Q: What does r2SCAN+rVV10 give for Ba2HgO6Te (Fm-3m)?
A: The shear modulus of elasticity is 39.7 GPa and the E is 108 GPa.

Task: estimate the HSE06 result for GeNa2O4Zn (Pmn2_1).
Answer: calculated E_gap 4.19 eV

Task: estimate the r²SCAN result for F17K3Pb5Th (Pm).
Answer: shear modulus of elasticity 19 GPa and E 51 GPa

Q: What does r²SCAN give for the (101) surface of ReTcB4 (Pmmn)?
A: The surface energy γ is 3.23 J m⁻².

Task: estimate the vdW-DF-cx result for MgAs2Te2Se2 (R-3m).
Answer: calculated E_gap 0.65 eV

Task: estimate the r2SCAN+rVV10 result for As2I2SnZn2 (P-4m2).
Answer: net magnetic moment μ 0.00 Bohr magnetons per atom

Task: estimate the r2SCAN+rVV10 result for TiSb2O5 (C2/c).
Answer: net magnetic moment μ 0.00 Bohr magnetons per atom

Q: What does r²SCAN give for the (110) face of Al2Mo5Ru3 (P4/mmm)?
A: The surface energy γ is 2.64 J m⁻².

Task: estimate the r2SCAN+rVV10 result for Ge4MgSe5 (R3m).
Answer: ΔHf -0.40 eV per atom

Task: estimate the HSE06 result for CaSn4Te5 (R-3m).
Answer: calculated E_gap 0.57 eV

Q: What does r2SCAN+rVV10 give for HgSe3 (C2)?
A: The bulk modulus B0 is 24 GPa.

Q: What does r2SCAN+U+rVV10 give for CuLa3O6 (P2/m)?
A: The shear modulus of elasticity is 57 GPa and the E is 149 GPa.